Computed values

## Au4CuSn3 in P-6m2, neutral Cu-on-Sn antisite (site 2 of 2), 32-atom cell
DFT-r2SCAN results
DOS within ~0.4 eV of E_F: 0.391 states/eV per atom

## tetragonal BeCdSnPbAs4 in I-4
DFT-HSE06 results
remark: doubtful: it includes the strain energy of another functional's geometry
ΔH_f: -0.14 eV per atom

## tetragonal Hf3Se2 in I4/mmm, nanosheet, 1L
r2SCAN+D3(BJ) results
remark: doubtful
work function φ: 3.87 eV

## hR24-WB3 in R-3m
optB88-vdW results
DOS within ~0.4 eV of E_F: 0.098 states/eV per atom

## tetragonal BaIrSbF in P4/nmm
DFT-PBEsol results
mean atomic volume: 21.9 Å³/atom

## tetragonal Sr2AgZn4Ga3 in P-4m2, neutral Zn_i, supercell of 30 atoms
optB88-vdW results
DOS within ~0.4 eV of E_F: 0.413 states/eV per atom

## cubic Am4As3P in Pm-3m
DFT-PBEsol results
magnetization M: 3.00 Bohr magnetons per atom

## cubic NbMnCoGa (110) surface in F-43m, 4.2 Å thin film
DFT (LDA) results
magnetization M: 0.38 Bohr magnetons per atom